Calculated properties

Formula, Symmetry, Theory, Total magnetic moment per atom [Bohr magnetons per atom]
NaMgBi, "P6̄2m, hexagonal", r2SCAN meta-GGA, 0.00